crystal, space group, case, method, remark, result, experiment
Mg7Be8InS16, P2, -, r2SCANh, -, calculated Eg^SOC 1.35 eV; crystal density 2.45 g/cm³; formation energy with respect to competing phases 100 meV per atom, -
Pt5NiCo3 (1 3 -1) surface, No. 5, -, DFT-r2SCAN, -, surface energy 1.74 J m-2, -
InSc3O6 (0 1 1) surface, No. 54, -, the study of adsorption in HSE06+D4 (starting from r2SCAN's structures), -, HSE06-D4 adsorption energy of OH 1.03 eV, -
bismuth antimonate (BiSbO4), No. 13, -, DFT-r2SCAN, -, magnetic moment per atom 0.00 μB per atom, -
NbGa3, I4/mmm, -, DFT-r2SCAN, -, formation energy -0.35 eV per atom, -
Cd5HgTe2Se4, No. 5, -, r2SCAN+rVV10, -, shear modulus μ 14 GPa; elastic modulus (E) 38 GPa, -
Ta4GaSn2C2, P-6m2, -, DFT-r2SCAN, -, cell volume per atom 17.1 Å³ per atom, -
Ca2Y3Ni10Ir2, Imm2, interstitial He, DFT-r2SCAN, in a cell of 17 atoms, E_bind (single He interstitial) -0.76 eV; relaxation volume of one He interstitial 1.9 Å³, -
Zn4Be7Cu (0001) surface, No. 166, -, DFT-r2SCAN, -, energy of chlorine adsorption with the regularized-restored SCAN (r²SCAN) functional -1.83 eV; adsorption energy of OH calculated with the r²SCAN functional -2.13 eV; r2SCAN adsorption energy of Cl relative to that of OH 0.29 eV, -
Os3Ti2Ge (10-12) surface, No. 164, -, DFT-r2SCAN, -, surface energy 2.75 J m-2, -
SiAs2Se4, No. 84, -, r2SCAN+rVV10, -, cell volume per atom 29.1 Å³ per atom, -
Al6Co3ScSi2 (11-21) surface, No. 191, -, DFT-r2SCAN, perhaps lowered by a distortion, surface energy 1.06 J m-2, -
TiTaAl2, Pmmn, -, DFT-r2SCAN, -, formation energy -0.31 eV per atom, -
LaTe3, Cmcm, -, r2SCAN+D4, -, magnetic moment per atom 0.00 μB per atom, -
ScLaGe (1 0 2) surface, No. 62, -, DFT-r2SCAN, -, surface energy 1.07 J m-2, -
Al3Fe5B2, No. 127, -, DFT-r2SCAN, -, crystal density 5.90 g/cm³; formation energy with respect to competing phases 114 meV per atom; atomization energy per atom 4.81 eV per atom; DOS at the Fermi level 0.43 per eV per atom, -
Cu4Ag13Te3I15 (1 1 0) surface, No. 25, -, r2SCAN+rVV10, -, surface energy 0.24 J m-2, -
K2Zn3Sb3, P63/mcm, -, r2SCAN+rVV10, -, cell volume per atom 34.3 Å³ per atom, -
In2Pr9As8, No. 166, -, r2SCAN+rVV10, -, cell volume per atom 28.5 Å³ per atom, -
Nb3FeNd2Ca2O14, No. 13, -, r2SCAN+U, -, cell volume per atom 12.9 Å³ per atom, -
Ru3Mn, No. 194, -, DFT-r2SCAN, -, formation energy -0.03 eV per atom, -
Ru2NdGe2, No. 139, -, DFT-r2SCAN, -, cell volume per atom 18.3 Å³ per atom, -
La4Si3O12, I-43d, -, DFT-r2SCAN, -, crystal density 5.02 g/cm³; formation energy with respect to competing phases 37 meV per atom; atomization energy per atom 6.84 eV per atom, "La4Si3O12 (hexagonal, P63/m): density = 5.3 g/cm³"
Li19Ga8C48, P-3m1, -, r2SCAN+rVV10, -, elongation ratio of the Wulff shape 1; equilibrium crystal shape (ECS) flatness 9.56; area fraction of the dominant facet family in the Wulff shape 83 %; average surface energy γ_avg of the Wulff particle 0.60 J m-2; particle sphericity from the Wulff construction 0.45, -
LiTi7V7O28S, No. 1, -, r2SCAN+U, -, cell volume per atom 11.8 Å³ per atom, -
PbB2O4, P2/c, -, DFT-HSE06, -, calculated minimum direct energy gap 5.02 eV; calculated Eg^SOC 4.42 eV, -
Os3RhTe8 (10-11) surface, No. 148, -, DFT-r2SCAN, -, surface energy 0.90 J m-2, -
Be3ZnTe4, No. 186, -, "r2SCAN, harmonic", -, "r2SCAN wavenumber of the lowest Γ-point optical phonon (negative when imaginary) 57 cm⁻¹; r2SCAN maximum zone-center phonon frequency without the nonanalytic correction 483 cm⁻¹; r2SCAN minimum phonon frequency ω_min over cell-doubling modes (< 0 if imaginary) 47 cm⁻¹; r2SCAN imaginary soft-mode frequency (most negative value, 0 if none) 0 cm⁻¹; phonon cutoff frequency from r2SCAN 491 cm⁻¹; avg. phonon freq. (DFT, r2SCAN) 236 cm⁻¹", -
Zr3N, No. 167, -, DFT-r2SCAN, -, crystal density 6.55 g/cm³; formation energy with respect to competing phases 13 meV per atom; atomization energy per atom 6.49 eV per atom; DOS at the Fermi level 0.78 per eV per atom, -
OsMg17S18, No. 47, -, "the study of doping limits (r2SCAN+rVV10, against HSE06's band edges)", -, p-type doping limit above the VBM -0.85 eV; E_CBM − E_pin for n-type doping 2.55 eV, -
Pt7HgBa16O24, No. 2, spin-unpolarized, DFT-HSE06, -, calculated electronic band gap 1.40 eV, -
Ti2Mo5Bi2, I4/mmm, -, rev-vdW-DF2, -, magnetic moment per atom 0.00 μB per atom, -